Computed values

formula & space group & system & theory & vacancy-induced change in total magnetic moment [μ_B] \\
\hline
CaSiO$_3$-walstromite & - & point defect V$_{O}^{0}$ & r2SCAN & 0.00 \\
Al$_2$IrO$_6$ & No. 136 & point defect V$_{O}^{0}$ & r2SCAN & 0.11 \\
AgMg$_2$AlTe$_4$ & No. 121 & point defect V$_{Mg}^{0}$ & r2SCAN+rVV10 & 1.96 \\
In3AsTeSe2 & Cm & neutral In vacancy & r2SCAN+rVV10 & 1 \\
ordered Mg$_2$Ge$_{0.5}$Si$_{0.5}$ & No. 166 & point defect V$_{Mg}^{0}$ & r2SCAN & 0.00 \\
Zn$_2$CoTeO$_6$ & No. 15 & point defect V$_{O}^{0}$ & r2SCAN+U & 0.00 \\
double perovskite Sr$_2$CaUO$_6$ & - & point defect V$_{O}^{0}$ & r2SCAN & 2 \\
ZrSn2O6 & P-31m & neutral Zr vacancy & r2SCAN & 2 \\
Cu$_2$CrS$_4$ & No. 111 & point defect V$_{S}^{0}$ & r2SCAN+rVV10 & 0.00 \\
Ca$_2$GaPN$_4$ & No. 31 & point defect V$_{N}^{0}$ & r2SCAN & 1 \\
ZnMn$_3$O$_7$ & No. 148 & point defect V$_{O}^{0}$ & r2SCAN & 2 \\
Ag2HgSnSe4 & I-4 & neutral Ag vacancy & r2SCAN+rVV10 & 0.00 \\
Rh5Ir3 & P4/mmm & neutral Ir vacancy & r2SCAN & 0.00 \\
IrWO$_6$ & No. 14 & point defect V$_{O}^{0}$ & r2SCAN & 0.68 \\
C15 Laves phase BaPd$_2$ & - & point defect V$_{Ba}^{0}$ & r2SCAN & 0.00 \\
In3VO6 & Ia-3 & neutral V vacancy & r2SCAN+U & 1 \\
ZnSe & - & point defect V$_{Se}^{0}$ & r2SCAN & 0.00 \\
Hf$_{12}$TiN$_7$ & No. 148 & point defect V$_{N}^{0}$ & r2SCAN & 0.00 \\
FePdSb$_6$ & No. 201 & point defect V$_{Fe}^{0}$ & r2SCAN & 0.00 \\
ScAgPo2 & P3m1 & neutral Ag vacancy & r2SCAN+rVV10 & 0.00 \\
AlTiN$_2$ & No. 166 & point defect V$_{N}^{0}$ & r2SCAN & 0.00 \\
Fe$_3$Pt$_7$ & No. 12 & point defect V$_{Fe}^{0}$ & r2SCAN & -3.41 \\
AgHg$_2$InS$_4$ & No. 8 & point defect V$_{Ag}^{0}$ & r2SCAN+rVV10 & 0.00 \\
CaGe$_4$O$_9$ & No. 5 & point defect V$_{O}^{0}$ & r2SCAN & 0.00 \\